crystal; symmetry; case; functional; remark; result
MgHg6Te7; Cm; tellurium-site arsenic (site 7 of 7), 1 in every 21 substituted; vdW-DF3-opt1; -; calculated HOMO-LUMO gap 0.000 eV
zincblende mercury telluride; -; tellurium-site arsenic, 1 in every 16 substituted; GGA-PBEsol; -; calculated HOMO-LUMO gap 0.000 eV
triclinic CaSi2O5; -; silicon-site iron (site 5 of 5), 1 in every 8 substituted; DD-RSH-CAM; -; "calculated HOMO-LUMO gap 3.520 eV; net spin magnetization integrated over the cell 4 Bohr magnetons; maximum spin magnetic moment on a single atom 4.236 Bohr magnetons"
wurtzite InN; P63mc; Na substituting for In, 1 in 24; vdW-DF-cx; doubtful: the moment doesn't fit the electron count, so bands are partly filled on this k-mesh; calculated HOMO-LUMO gap 0.000 eV
VNbW2O10; P4mm; -; CAM-B3LYP; -; "calculated HOMO-LUMO gap 3.783 eV; maximum spin magnetic moment on a single atom 0.770 Bohr magnetons"
In4PAs2Sb; P-4m2; neutral antimony self-interstitial, calculated in a cell of 32 atoms; HSE; -; calculated HOMO-LUMO gap 0.000 eV
Ta2NbVN4; P-6m2; nitrogen-site boron (next to 3 Ta and 3 V), 1 in every 16 substituted; HSE; -; calculated HOMO-LUMO gap 0.000 eV
KBa2BiO; P4/mmm; -; GGA-PBEsol; -; calculated HOMO-LUMO gap 0.117 eV
Rh6Sn6SbS5; P-1; pair arrangement: intermediate; HSE; -; calculated HOMO-LUMO gap 0.000 eV
SrHOBr; C2/m; N substituting for O, 1 in 8; GW (G0W0 from r2SCAN); -; calculated HOMO-LUMO gap 3.792 eV
chalcopyrite zinc germanium phosphide; I-42d; germanium-site niobium, 1 in every 8 substituted; HSE; -; "calculated HOMO-LUMO gap 0.871 eV; net spin magnetization integrated over the cell 1 Bohr magnetons; maximum spin magnetic moment on a single atom 0.605 Bohr magnetons"
Ga4As3Bi; P-43m; -; HSEsol; -; calculated HOMO-LUMO gap 0.166 eV
Pd8ON15; P1; middle pair; HSE; -; calculated HOMO-LUMO gap 0.000 eV
Sc3In2Al3N8; P3m1; neutral In vacancy (site 2 of 2), 48-atom cell; DD-r2SCANH; -; "calculated HOMO-LUMO gap 1.525 eV; net spin magnetization integrated over the cell 3 Bohr magnetons; maximum spin magnetic moment on a single atom 0.758 Bohr magnetons"
In2Ga5Sb7; P1; antimony-site tin (site 5 of 7), 1 in every 14 substituted; BEEF-vdW; -; calculated HOMO-LUMO gap 0.000 eV
Ge15Si; Fmm2; Ga substituting for Ge (site 4 of 5), 1 in 30; AM05; -; calculated HOMO-LUMO gap 0.000 eV
Bi3TeS2; P-3m1; neutral bismuth monovacancy (next to 6 S), calculated in a cell of 48 atoms; MS-B86bl; -; calculated HOMO-LUMO gap 0.000 eV
wurtzite aluminum nitride; -; aluminum-site niobium, 1 in every 24 substituted; r2SCAN50; -; "calculated HOMO-LUMO gap 5.464 eV; net spin magnetization integrated over the cell 2 Bohr magnetons"
Mo2SSe2Te; P3m1; neutral molybdenum monovacancy (next to 3 S and 3 Se), calculated in a cell of 24 atoms; HSE; doubtful: the moment doesn't fit the electron count, so bands are partly filled on this k-mesh; "calculated HOMO-LUMO gap 0.000 eV; net spin magnetization integrated over the cell 1.5 Bohr magnetons; maximum spin magnetic moment on a single atom 0.396 Bohr magnetons"
Ni5GaSe2; -; neutral selenium monovacancy in a sheet, calculated in a cell of 32 atoms; GGA-PBEsol; -; calculated HOMO-LUMO gap 0.000 eV
post-perovskite magnesium metagermanate; -; germanium-site vanadium, 1 in every 6 substituted; TASK; -; calculated HOMO-LUMO gap 0.894 eV
HgSnAs2; I-42d; neutral helium interstitial defect, calculated in a cell of 32 atoms; HSE; -; calculated HOMO-LUMO gap 0.017 eV
rocksalt cadmium selenide; -; cadmium-site indium, 1 in every 27 substituted; r2SCAN+D4; -; calculated HOMO-LUMO gap 0.000 eV
yttrium fluoroselenide; P6_3/mmc; selenium-site phosphorus, 1 in every 8 substituted; HSE; -; calculated HOMO-LUMO gap 0.000 eV
B3 aluminum phosphide; -; aluminum-site tellurium, 12.5% Te doping; mTASK; -; calculated HOMO-LUMO gap 0.000 eV
copper aluminum diselenide; P4_2/m; neutral aluminum monovacancy, calculated in a cell of 32 atoms; HSE; -; calculated HOMO-LUMO gap 0.000 eV
Ag2MnI4; P-42m; manganese-site gallium, 1 in every 4 substituted; DD-RSH-CAM; -; "calculated HOMO-LUMO gap 1.516 eV; net spin magnetization integrated over the cell 16 Bohr magnetons; maximum spin magnetic moment on a single atom 4.644 Bohr magnetons"
InSbTe2; R-3m; tellurium-site bismuth, 25% Bi doping; HSE; -; calculated HOMO-LUMO gap 0.000 eV
pyrite-type lead dioxide; -; lead-site selenium, 1 in every 8 substituted; HSE; -; calculated HOMO-LUMO gap 0.000 eV
SbTe; P-3m1; antimony-site cobalt (site 1 of 3), 1 in every 18 substituted; PBE0; doubtful; "calculated HOMO-LUMO gap 0.000 eV; net spin magnetization integrated over the cell 0.500 Bohr magnetons; maximum spin magnetic moment on a single atom 1.205 Bohr magnetons"
indium antimonide; P3m1; indium-site tellurium, 1 in every 18 substituted; r²SCAN; doubtful: the moment doesn't fit the electron count, so bands are partly filled on this k-mesh; calculated HOMO-LUMO gap 0.000 eV
MnGeO3; C2/c; Sb substituting for Ge, 1 in 8; HSE; not the ground state; "calculated HOMO-LUMO gap 1.395 eV; net spin magnetization integrated over the cell 39 Bohr magnetons; maximum spin magnetic moment on a single atom 4.395 Bohr magnetons"